Calculated properties

* YFe2Co3 (space group Cmmm): r2SCAN crystal density 7.28 g cm⁻³, energy relative to competing phases 80 meV per atom, cohesive energy E_c 4.71 eV per atom, electronic density of states at the Fermi level N(E_F) 0.57 per eV per atom